When the reaction BHCl* → BCl* + H* on Mo(110) is calculated with optB88-vdW//rev-vdW-DF2 (remark: not checked against measurements), the reaction energy for separately adsorbed reactants and products is -0.13 eV.
We ran r2SCAN+rVV10 on the reaction Ru(chd)(CO)3 → Ru(chd)(CO)2* + CO* (Ru(chd)(CO)3 = tricarbonyl(1,3-cyclohexadiene)ruthenium) at a full inhibitor layer of aniline (bound by aniline → C6H6N* + ½ H2; 1.9 per nm²), less one molecule per cell, on clean ruthenium (0001) surface (1.57 nm² periodic slab model) and found that its shorter of the two reacting Ru-C distances at the TS is 1.91 angstrom and its larger reactive Ru-C separation at the transition state is 2.65 angstrom.
We ran transition-state theory on optB88-vdW//r2SCAN+rVV10 on the reaction O-H* + HfCp2Cl2 → O-Hf(C5H5)2Cl* + HCl (HfCp2Cl2 = dichlorobis(cyclopentadienyl)hafnium) at a full inhibitor layer of (dimethylamino)trimethylsilane (bound by SiMe3(NMe2) + H* → SiC3H9* + C2H7N; 2.8 per nm²), less one molecule per cell, on OH-terminated amorphous SiO2 (4.1 OH nm⁻²) (1.45 nm² supercell, gas pressure 10 Pa) (remark: not checked against measurements; one patch of a glass that a learned potential made; the slab has a lower form; with estimated vibrations) and found that its log10 of the site-normalized net reaction rate in s⁻¹ at 150 °C, with competing channels neglected is -7.1, its log10 of the site-normalized net reaction rate in s⁻¹ at 250 °C, with competing channels neglected is -5.9 and its log10 of the site-normalized net reaction rate in s⁻¹ at 350 °C, with competing channels neglected is -5.2.
We ran DFT-r2SCAN on a F_{C} center in 4H-carborundum (4H polytype, charge -1, Cs symmetry, atom: the defect's F, with 1 Si as neighbours) and found that its maximum eigenvalue of the atom's 3×3 on-site Hessian block (all other atoms frozen) is 25.0 eV/Å², its second-largest eigenvalue of the single-atom Hessian (all other atoms frozen) is 6.83 eV/Å² and its on-site IFC (softest axis, other atoms fixed) is 2.25 eV/Å².
We ran DFT-r2SCAN on an In atom (bonded to 6 O; 3.95 Å from the defect) at an O vacancy (charge 0; the missing O was bonded to 1 In, 1 Ga and 2 Zn; nearest metals In at 1.7 Å, Ga at 1.7 Å, Zn at 2.4 Å, Zn at 2.8 Å and In at 3.6 Å) in InGaZnO4 in the amorphous state (remark: such values missed their lab check, which had only other elements; a learned potential made the glass) and found that its indium-115 quadrupolar coupling C_Q is 146 MHz and its quadrupole asymmetry parameter η is 0.68.
When CoCp(CO)2 adsorbed on Ir(111), with a quarter layer of O in fcc hollows (2×2) (coverage 0.98 per nm², intact) is calculated with r2SCAN+rVV10 (remark: partly dissociated, with a bond stretched by over 18%; at best metastable, as a reacted form is lower in r2SCAN+rVV10; a bond of the surface opens), the closest bonding distance of adsorbate Co to surface Ir is 2.53 angstrom, the closest bonding distance of adsorbate C to surface Ir is 1.94 angstrom, the closest bonding distance of adsorbate C to surface O is 1.31 angstrom, the largest-magnitude change in Co-C bond length on adsorption (signed) is 0.353 angstrom, the largest-magnitude change in C-O bond length on adsorption (signed) is 0.052 angstrom and the largest change in C–C bond distance upon adsorption is -0.032 angstrom.
When a N_{Al} center in wurtzite aluminium nitride (total spin moment of 1 μB in the -1 charge state and 2 μB in the -2 charge state) is calculated with DFT-HSE06 (remark: such values missed their lab check), the energy released on relaxing charge state -1 from the equilibrium geometry of charge state -2 to its own is 1.51 eV.
We ran DFT-r2SCAN on Si_{Hf}–N_{i} in monoclinic hafnium dioxide (charge -1, at a 4-fold site of O, C1 symmetry, local vibrational mode: the highest of 4, mainly a stretch of O-N) (remark: its lab check passed, but had no case like this) and found that its ²⁸Si→³⁰Si isotope shift of the harmonic frequency for the defect's Si atom is -0.9 cm-1, its change in harmonic vibrational frequency on ¹⁵N labelling of the ¹⁴N atom of the defect is -13.7 cm-1 and its harmonic wavenumber shift Δν for ¹⁸O-for-¹⁶O substitution at one oxygen atom 1.45 Å from the defect's nitrogen is -25.2 cm-1.